Computed values

* Mo6W5Ru (space group Immm): r²SCAN density 14.10 g/cm³, mean distance to the nearest neighbour 2.717 Å, lattice constant a 4.452 Å, lattice constant b 6.315 Å, lattice constant c 13.37 Å, mean distance from the Mo site to its 8 nearest neighbours 2.730 Å
* CuBiO2 (copper bismuth oxide) (space group P6_3/mmc): N12-SX (remark: doubtful: the result may have an error that comes from the set-up or the analysis) onset of strong absorption (10 per μm) 3.782 eV, reflectance at 589 nm 16.58 %, refractive index at 589 nm 2.374, refractive index at 193 nm 2.415, extinction coefficient at 193 nm 1.226
* SnCd3S4 (tin cadmium sulfide) (space group Pm): GGA-PBEsol bulk modulus 42 GPa
* K2TeAt6 (space group I4/m): HSE calculated smallest direct gap 1.973 eV, hole mass (harmonic mean over directions) 0.654 m_e
* NaNCO (space group R3m): GW (G0W0 from r²SCAN) calculated band gap 7.94 eV
* C14H8Te2 (space group P2_1/c): r²SCAN+D4 (remark: without LO-TO splitting) highest zone-center phonon frequency 3193 cm-1
* Ti3Mo4 intermetallic (space group I4/mmm), (001) in-plane biaxial strain of +1.6%: GGA-PBEsol density of states within about 0.2 eV of the Fermi level 1.105 states/eV per atom, energy relative to the unstrained cell 8.327 meV/atom, mean in-plane stress, positive in tension 5.359 GPa
* La2Fe2SiGe3 (space group Cm): PET-OMat-S (machine-learned potential) volume 19.2 Å³/atom
* InGaAs2 (indium gallium arsenide) (space group P3m1): optB88-vdW formation energy -0.26 eV/atom
* Cd6OTe5 (space group P3m1): GGA-PBEsol formation energy -0.37 eV/atom
* C10H6Ga2F4N4 (space group C2/m): r²SCAN+D3(BJ) volume 11.7 Å³/atom
* Ge2Bi2S2Te3 (space group R3m), (0001) in-plane biaxial strain of +0.8%: r²SCAN+rVV10 volume 28.5 Å³/atom
* Ga4P3F3 (space group Cm): SevenNet-0 (machine-learned potential) shear modulus (Hill average) 17.50 GPa, Young's modulus (Hill average) 46.67 GPa, Poisson's ratio (Hill average) 0.334, longitudinal speed of sound in a polycrystal 4.193 km/s, transverse speed of sound in a polycrystal 2.096 km/s, elastic Debye temperature 267.7 K
* Mg2Zn2S3Te (space group R3m): PET-OMat-S (machine-learned potential) (remark: without LO-TO splitting) highest zone-center phonon frequency 370 cm-1
* Sc4BiSe3 (space group Pmmm), -1.2% uniaxial strain along [010]: GGA-PBEsol volume 21.1 Å³/atom
* Y2FePt3Si4 (yttrium iron platinum silicide) (space group P-4m2): r²SCAN+rVV10 density of states within about 0.2 eV of the Fermi level 0.349 states/eV per atom
* Ni5Si2 (nickel silicide) (space group C2/c): GGA-PBEsol (remark: doubtful: it relaxed to a cell whose proportions differ from the given one's by over 8%) bulk modulus 221 GPa
* Sn2SeTe (space group Pmn2_1), +1.6% strain applied along the [100] axis: TASK mean electron effective mass 0.23 m_e
* Mn7Ru (space group I4/mmm): r²SCAN density of states within about 0.2 eV of the Fermi level 0.919 states/eV per atom, spin polarisation near the Fermi level -17.02 %, largest spin moment on one atom 3.102 μB
* CsTiSe2 (cesium titanium selenide) (space group C2/c), (100) in-plane biaxial strain of -3%: PET-OMat-S (machine-learned potential) volume 36.3 Å³/atom
* WIr2Ga intermetallic (space group P4/mmm): MACE-MPA-0 (machine-learned potential) elastic constant C44 115.6 GPa, Poisson's ratio (Hill average) 0.319, longitudinal speed of sound in a polycrystal 4.936 km/s, transverse speed of sound in a polycrystal 2.546 km/s, elastic Debye temperature 347.1 K
* TiMoSi6C8 (space group R3m), at 20 GPa: GGA-PBEsol density of states within about 0.4 eV of the Fermi level 0.139 states/eV per atom
* Nb4W5Ta intermetallic (space group P4/mmm): v2-sregTM density of states within about 0.2 eV of the Fermi level 0.692 states/eV per atom
* Zr3AlN (zirconium aluminum nitride) (space group Cmcm), ε = +3% along [001], all other strain components zero: GGA-PBEsol density of states within about 0.2 eV of the Fermi level 0.616 states/eV per atom, energy relative to the unstrained cell 11.22 meV/atom, uniaxial stress, positive in tension 6.999 GPa
* WSSe (space group Pm), +1.5% strain applied along the [001] axis: r²SCAN+D3(BJ) volume 19.6 Å³/atom
* Hf8Zn intermetallic (space group I4/mmm): PET-OMat-S (machine-learned potential) bulk modulus 94 GPa
* Ca2Ge3O8 (space group C2/m): SevenNet-l3i5 (machine-learned potential) (remark: without LO-TO splitting) highest zone-center phonon frequency 666 cm-1
* Mg2In3 intermetallic (space group R-3m): SevenNet-0 (machine-learned potential) bulk modulus 39 GPa
* LiNbO3-type ZnSnO3 (space group R3c), +3.6% uniaxial strain along [1-100], other dimensions held: r²SCAN hole mass (harmonic mean over directions) 2.837 m_e, energy relative to the unstrained cell 13.94 meV/atom, uniaxial stress, positive in tension 10.96 GPa
* C20H16Cl4Cu4P4 (space group P-1): r²SCAN+D3(BJ) density 2.183 g/cm³, mean distance to the nearest neighbour 1.342 Å, lattice constant a 7.452 Å, lattice constant b 9.515 Å, lattice constant c 9.659 Å, mean distance from the P site to its 2 nearest neighbours 1.728 Å
* defect chalcopyrite manganese gallium selenide, -0.5% strain applied along the [001] axis: r²SCAN onset of strong absorption (10 per μm) 2.899 eV, reflectance at 589 nm 24.10 %, refractive index at 589 nm 2.927, extinction coefficient at 589 nm 0.070, refractive index at 193 nm 2.140, extinction coefficient at 193 nm 1.857
* β-Ga2O3 (space group C2/m): SevenNet-0 (machine-learned potential) formation energy -1.89 eV/atom; vs experiment: formation enthalpy = -1080 kJ/mol (298 K)